La3Rh2In3Ge in P-62m / r2SCAN / plasma frequency ω_p: 2.79 eV / square root of the mean-square Fermi velocity: 4.01 ×10⁵ m/s / figure of merit ρ_0λ: 27.9 ×10⁻¹⁶ Ω m² / minimum plasma frequency: 2.60 eV / ħω_p (max): 3.13 eV / resistivity scaling figure of merit ρλ for the best axis: 23.7 ×10⁻¹⁶ Ω m²
Y2CO in R-3m / r2SCAN / plasma frequency ω_p: 0.38 eV / square root of the mean-square Fermi velocity: 2.36 ×10⁵ m/s / figure of merit ρ_0λ: 935 ×10⁻¹⁶ Ω m² / minimum plasma frequency: 0.33 eV / ħω_p (max): 0.41 eV / resistivity scaling figure of merit ρλ for the best axis: 861 ×10⁻¹⁶ Ω m²
VAl in Cmmm / r2SCAN / plasma frequency ω_p: 3.19 eV / square root of the mean-square Fermi velocity: 3.90 ×10⁵ m/s / figure of merit ρ_0λ: 19.7 ×10⁻¹⁶ Ω m² / minimum plasma frequency: 2.46 eV / ħω_p (max): 3.63 eV / resistivity scaling figure of merit ρλ for the best axis: 15.4 ×10⁻¹⁶ Ω m²
Rb2AgHg in P21/m / r2SCAN / plasma frequency ω_p: 2.81 eV / square root of the mean-square Fermi velocity: 5.51 ×10⁵ m/s / figure of merit ρ_0λ: 37.1 ×10⁻¹⁶ Ω m² / minimum plasma frequency: 1.93 eV / ħω_p (max): 3.92 eV / resistivity scaling figure of merit ρλ for the best axis: 20.9 ×10⁻¹⁶ Ω m²
Pu2Tc2Ge2C in C2/m / r2SCAN / plasma frequency ω_p: 1.68 eV / square root of the mean-square Fermi velocity: 1.62 ×10⁵ m/s / figure of merit ρ_0λ: 30.9 ×10⁻¹⁶ Ω m² / minimum plasma frequency: 1.49 eV / ħω_p (max): 1.91 eV / resistivity scaling figure of merit ρλ for the best axis: 26.2 ×10⁻¹⁶ Ω m²
La8Co3Zn2 in P2/m / r2SCAN / plasma frequency ω_p: 1.80 eV / square root of the mean-square Fermi velocity: 2.39 ×10⁵ m/s / figure of merit ρ_0λ: 38.7 ×10⁻¹⁶ Ω m² / minimum plasma frequency: 1.66 eV / ħω_p (max): 1.92 eV / resistivity scaling figure of merit ρλ for the best axis: 34.4 ×10⁻¹⁶ Ω m²
Sc4CuGaO in Cmcm / r2SCAN / plasma frequency ω_p: 0.67 eV / square root of the mean-square Fermi velocity: 2.04 ×10⁵ m/s / figure of merit ρ_0λ: 267 ×10⁻¹⁶ Ω m² / minimum plasma frequency: 0.46 eV / ħω_p (max): 0.93 eV / resistivity scaling figure of merit ρλ for the best axis: 139 ×10⁻¹⁶ Ω m²
LaPdZn3 in Cmcm / r2SCAN / plasma frequency ω_p: 3.56 eV / square root of the mean-square Fermi velocity: 6.11 ×10⁵ m/s / figure of merit ρ_0λ: 25.4 ×10⁻¹⁶ Ω m² / minimum plasma frequency: 2.77 eV / ħω_p (max): 4.27 eV / resistivity scaling figure of merit ρλ for the best axis: 18.6 ×10⁻¹⁶ Ω m²
Ca2NiZn3Ga4 in P-4m2 / r2SCAN / plasma frequency ω_p: 5.78 eV / square root of the mean-square Fermi velocity: 7.45 ×10⁵ m/s / figure of merit ρ_0λ: 11.3 ×10⁻¹⁶ Ω m² / minimum plasma frequency: 4.50 eV / ħω_p (max): 6.33 eV / resistivity scaling figure of merit ρλ for the best axis: 9.38 ×10⁻¹⁶ Ω m²
TiVGa in P4/nmm / r2SCAN / plasma frequency ω_p: 3.56 eV / square root of the mean-square Fermi velocity: 3.36 ×10⁵ m/s / figure of merit ρ_0λ: 13.6 ×10⁻¹⁶ Ω m² / minimum plasma frequency: 1.94 eV / ħω_p (max): 4.14 eV / resistivity scaling figure of merit ρλ for the best axis: 10.2 ×10⁻¹⁶ Ω m²
ThAu2Ge2 in I4/mmm / r2SCAN / plasma frequency ω_p: 3.95 eV / square root of the mean-square Fermi velocity: 6.25 ×10⁵ m/s / figure of merit ρ_0λ: 20.7 ×10⁻¹⁶ Ω m² / minimum plasma frequency: 3.46 eV / ħω_p (max): 4.17 eV / resistivity scaling figure of merit ρλ for the best axis: 18.5 ×10⁻¹⁶ Ω m²
CuGa5 in I4/mcm / r2SCAN / plasma frequency ω_p: 6.51 eV / square root of the mean-square Fermi velocity: 9.53 ×10⁵ m/s / figure of merit ρ_0λ: 12.1 ×10⁻¹⁶ Ω m² / minimum plasma frequency: 5.81 eV / ħω_p (max): 7.72 eV / resistivity scaling figure of merit ρλ for the best axis: 9.28 ×10⁻¹⁶ Ω m²
SrRh3BAs in Cmcm / r2SCAN / plasma frequency ω_p: 2.45 eV / square root of the mean-square Fermi velocity: 3.47 ×10⁵ m/s / figure of merit ρ_0λ: 29.4 ×10⁻¹⁶ Ω m² / minimum plasma frequency: 2.27 eV / ħω_p (max): 2.60 eV / resistivity scaling figure of merit ρλ for the best axis: 26.4 ×10⁻¹⁶ Ω m²
NaHgSb in P63mc / r2SCAN+rVV10 / plasma frequency ω_p: 0.84 eV / square root of the mean-square Fermi velocity: 4.20 ×10⁵ m/s / figure of merit ρ_0λ: 349 ×10⁻¹⁶ Ω m² / minimum plasma frequency: 0.63 eV / ħω_p (max): 0.93 eV / resistivity scaling figure of merit ρλ for the best axis: 330 ×10⁻¹⁶ Ω m²
V12Cr in R-3m / r2SCAN / plasma frequency ω_p: 2.48 eV / square root of the mean-square Fermi velocity: 2.19 ×10⁵ m/s / figure of merit ρ_0λ: 20.1 ×10⁻¹⁶ Ω m² / minimum plasma frequency: 2.41 eV / ħω_p (max): 2.63 eV / resistivity scaling figure of merit ρλ for the best axis: 18.1 ×10⁻¹⁶ Ω m²
Na6Au2Ga in R-3m / r2SCAN / plasma frequency ω_p: 3.97 eV / square root of the mean-square Fermi velocity: 5.79 ×10⁵ m/s / figure of merit ρ_0λ: 20.0 ×10⁻¹⁶ Ω m² / minimum plasma frequency: 3.65 eV / ħω_p (max): 4.54 eV / resistivity scaling figure of merit ρλ for the best axis: 17.5 ×10⁻¹⁶ Ω m²
KLiSn in I4/mmm / r2SCAN / plasma frequency ω_p: 2.97 eV / square root of the mean-square Fermi velocity: 7.02 ×10⁵ m/s / figure of merit ρ_0λ: 39.4 ×10⁻¹⁶ Ω m² / minimum plasma frequency: 0.40 eV / ħω_p (max): 3.62 eV / resistivity scaling figure of merit ρλ for the best axis: 26.4 ×10⁻¹⁶ Ω m²
Y2Cd3Pb3 in Pmmm / r2SCAN / plasma frequency ω_p: 5.28 eV / square root of the mean-square Fermi velocity: 8.03 ×10⁵ m/s / figure of merit ρ_0λ: 15.3 ×10⁻¹⁶ Ω m² / minimum plasma frequency: 5.20 eV / ħω_p (max): 5.35 eV / resistivity scaling figure of merit ρλ for the best axis: 15.2 ×10⁻¹⁶ Ω m²
VMoB4 in Immm / r2SCAN / plasma frequency ω_p: 5.55 eV / square root of the mean-square Fermi velocity: 4.87 ×10⁵ m/s / figure of merit ρ_0λ: 8.37 ×10⁻¹⁶ Ω m² / minimum plasma frequency: 5.32 eV / ħω_p (max): 5.72 eV / resistivity scaling figure of merit ρλ for the best axis: 7.45 ×10⁻¹⁶ Ω m²
Ca3Zn2In2 in Cmmm / r2SCAN / plasma frequency ω_p: 5.35 eV / square root of the mean-square Fermi velocity: 7.65 ×10⁵ m/s / figure of merit ρ_0λ: 13.7 ×10⁻¹⁶ Ω m² / minimum plasma frequency: 4.03 eV / ħω_p (max): 6.13 eV / resistivity scaling figure of merit ρλ for the best axis: 10.2 ×10⁻¹⁶ Ω m²
Y4NiGe8 in Pmm2 / r2SCAN / plasma frequency ω_p: 4.21 eV / square root of the mean-square Fermi velocity: 6.68 ×10⁵ m/s / figure of merit ρ_0λ: 20.1 ×10⁻¹⁶ Ω m² / minimum plasma frequency: 1.87 eV / ħω_p (max): 5.31 eV / resistivity scaling figure of merit ρλ for the best axis: 13.5 ×10⁻¹⁶ Ω m²
NbVSi2As2 in P4mm / r2SCAN / plasma frequency ω_p: 1.99 eV / square root of the mean-square Fermi velocity: 3.48 ×10⁵ m/s / figure of merit ρ_0λ: 47.5 ×10⁻¹⁶ Ω m² / minimum plasma frequency: 1.93 eV / ħω_p (max): 2.02 eV / resistivity scaling figure of merit ρλ for the best axis: 45.2 ×10⁻¹⁶ Ω m²
HoCo6Ge6 in P6/mmm / r2SCAN / plasma frequency ω_p: 2.19 eV / square root of the mean-square Fermi velocity: 3.34 ×10⁵ m/s / figure of merit ρ_0λ: 36.4 ×10⁻¹⁶ Ω m² / minimum plasma frequency: 1.71 eV / ħω_p (max): 2.93 eV / resistivity scaling figure of merit ρλ for the best axis: 21.5 ×10⁻¹⁶ Ω m²
ScMg2ZrAg2Au2 in P-4m2 / r2SCAN / plasma frequency ω_p: 4.60 eV / square root of the mean-square Fermi velocity: 4.96 ×10⁵ m/s / figure of merit ρ_0λ: 12.5 ×10⁻¹⁶ Ω m² / minimum plasma frequency: 4.55 eV / ħω_p (max): 4.71 eV / resistivity scaling figure of merit ρλ for the best axis: 12.1 ×10⁻¹⁶ Ω m²
V4CrRu3 in Pmmm / r2SCAN / plasma frequency ω_p: 4.91 eV / square root of the mean-square Fermi velocity: 3.94 ×10⁵ m/s / figure of merit ρ_0λ: 8.94 ×10⁻¹⁶ Ω m² / minimum plasma frequency: 4.34 eV / ħω_p (max): 5.32 eV / resistivity scaling figure of merit ρλ for the best axis: 7.60 ×10⁻¹⁶ Ω m²
Sr2Zn12Al5 in R-3m / r2SCAN / plasma frequency ω_p: 4.32 eV / square root of the mean-square Fermi velocity: 7.09 ×10⁵ m/s / figure of merit ρ_0λ: 20.4 ×10⁻¹⁶ Ω m² / minimum plasma frequency: 4.24 eV / ħω_p (max): 4.47 eV / resistivity scaling figure of merit ρλ for the best axis: 20.3 ×10⁻¹⁶ Ω m²
Ba2Ga3Si in Fmmm / r2SCAN / plasma frequency ω_p: 1.79 eV / square root of the mean-square Fermi velocity: 2.90 ×10⁵ m/s / figure of merit ρ_0λ: 48.5 ×10⁻¹⁶ Ω m² / minimum plasma frequency: 1.38 eV / ħω_p (max): 2.04 eV / resistivity scaling figure of merit ρλ for the best axis: 40.1 ×10⁻¹⁶ Ω m²
Na3PaNp2S6 in C2/m / r2SCAN / plasma frequency ω_p: 0.90 eV / square root of the mean-square Fermi velocity: 1.29 ×10⁵ m/s / figure of merit ρ_0λ: 92.3 ×10⁻¹⁶ Ω m² / minimum plasma frequency: 0.69 eV / ħω_p (max): 1.16 eV / resistivity scaling figure of merit ρλ for the best axis: 59.6 ×10⁻¹⁶ Ω m²
Ca5Zn4 in C2/m / r2SCAN / plasma frequency ω_p: 3.85 eV / square root of the mean-square Fermi velocity: 4.53 ×10⁵ m/s / figure of merit ρ_0λ: 16.3 ×10⁻¹⁶ Ω m² / minimum plasma frequency: 2.36 eV / ħω_p (max): 4.51 eV / resistivity scaling figure of merit ρλ for the best axis: 12.4 ×10⁻¹⁶ Ω m²
Ti6Co5Zn in Immm / r2SCAN / plasma frequency ω_p: 3.28 eV / square root of the mean-square Fermi velocity: 3.08 ×10⁵ m/s / figure of merit ρ_0λ: 15.0 ×10⁻¹⁶ Ω m² / minimum plasma frequency: 3.13 eV / ħω_p (max): 3.39 eV / resistivity scaling figure of merit ρλ for the best axis: 14.0 ×10⁻¹⁶ Ω m²
La2Cu4ZnSn in P-3m1 / r2SCAN / plasma frequency ω_p: 3.87 eV / square root of the mean-square Fermi velocity: 4.13 ×10⁵ m/s / figure of merit ρ_0λ: 15.8 ×10⁻¹⁶ Ω m² / minimum plasma frequency: 2.63 eV / ħω_p (max): 4.36 eV / resistivity scaling figure of merit ρλ for the best axis: 13.1 ×10⁻¹⁶ Ω m²
Mg6AgIn3 in P21/m / r2SCAN / plasma frequency ω_p: 6.09 eV / square root of the mean-square Fermi velocity: 9.29 ×10⁵ m/s / figure of merit ρ_0λ: 13.0 ×10⁻¹⁶ Ω m² / minimum plasma frequency: 5.45 eV / ħω_p (max): 6.80 eV / resistivity scaling figure of merit ρλ for the best axis: 11.0 ×10⁻¹⁶ Ω m²